First-principles data

formula; space group; case; functional; result
CaS2C2O6F6; R-3; sheet, 1 layer; HSEsol; calculated direct gap Eg,dir 8.608 eV
Ge2 Ni1 Pd1 Pt2; No. 156; substitutional Cu on the Pt site (next to 4 Ge, 3 Pd and 3 Pt), 1-in-12 replacement; HSE06; substitution energy E_sub 1.2 eV